First-principles data

Crystal	Space group	Case	measured	Method	Remark	Result
(110)-oriented LiNbIrAl surface	F-43m	10.8 Å thick	-	r2SCAN	-	calculated bandgap 0.0 eV
YIrGe	Pnma	-	-	r2SCAN	-	calculated bandgap 0.0 eV
RbKMgCl4	I4mm	Cd substituting for Mg, 1 in 5	-	PBEsol	-	calculated max. energy gap near E_F 4.307 eV; calculated HOMO-LUMO gap 4.307 eV
SrPd4In6	I-42m	Ag at the Pd position (AgPd), 1 out of 12	-	r2SCAN	-	N(E) within ~0.4 eV of E_F 0.409 states/eV per atom
Ta3WSe8	-	neutral Se vacancy (site 3 of 4) in a sheet, 36-atom cell	-	HSE06	-	N(E) within ~0.4 eV of E_F 0.257 states/eV per atom
Ca2PtAl3	P6_3/mmc	neutral Pt vacancy (VPt), 36-atom cell, chemical potentials of the pure elements	-	PET-OMAD-S (machine-learned potential)	-	E_form 4.1 eV
CdHgZn2S4	I-4	-	-	r2SCAN	-	calculated bandgap 1.5 eV
Ca3SbBr3	Pm-3m	neutral Br vacancy, 28-atom cell, from the pure elements	-	HSE06	doubtful: it includes the strain energy of another functional's geometry	E_form 4.3 eV
TiMo2Ge6	C222	neutral Ti-on-Ge antisite (TiGe) (next to 5 Ge, 2 Mo and 3 Ti), 36-atom cell, chemical potentials of the pure elements	-	HSE06	doubtful: it includes the strain energy of another functional's geometry	E_form -0.3 eV
Fe3Pt2	-	(001) thin film, film thickness ~9 Å, {100}-oriented with respect to the parent cubic axes, Mn in place of the outermost Fe	-	PBEsol	-	average nearest-neighbour interatomic distance 2.661 angstrom; z_max − z_min of the atomic positions 7.591 angstrom; nearest-neighbour separation between a substitutional atom and the host film 2.675 angstrom
Ti4NbGa3	I4/mmm	-	-	HSE06	-	calculated bandgap 0.0 eV
(11-20)-oriented SrAuBi surface	P-6m2	7.2 Å thick	-	HSE06	doubtful: it includes the strain energy of another functional's geometry	E_surf 0.6 J m⁻²
V2WFe	Fm-3m	-	-	SG4	-	cell volume per atom 13 A^3/atom
Ta3WMo2	-	(100) thin film, thickness ≈ 9 Å, indices referred to the ordered cell, Ru substituted for the outermost Mo	-	PBEsol	doubtful	N(E) within ~0.2 eV of E_F 0.789 states/eV per atom
RbLi2F3	I4/mmm	neutral Li vacancy, 30-atom cell	-	r2SCAN	-	total magnetization of the cell 1 μB; highest spin magnetic moment among all atomic sites 0.123 μB
silicon(IV) oxide (SiO2)	C2/c	Br at the O position (BrO) (site 1 of 3), 8.33% Br substitution	undoped SiO2 (phase not stated): band gap 9.0 eV (indirect)	LDA	-	calculated max. energy gap near E_F 2.764 eV; calculated HOMO-LUMO gap 0.567 eV